DFT results

PdAuBi4 (P21/c) / DFT (r2SCAN) / average volume per atom 27.1 A^3/atom
K2Ti2O5 (potassium dititanate) (C2/m), point defect P_{O} (next to 1 Ti), substituted fraction x = 1/20 / hybrid DFT (HSE06) (remark: doubtful) / theoretical largest spacing between adjacent energy levels near the Fermi level 1.579 eV